Q: What does PBEsol at r2SCAN's lattice give for a defect pair of an Al substitutional on Zn and a missing Zn atom in zinc telluride in F-43m, cubic (defect charge -1, Cs point symmetry)?
A: The average Al–Te bond length (4 bonds of the defect Al, 64-site supercell, single k-point) is 2.660 Å.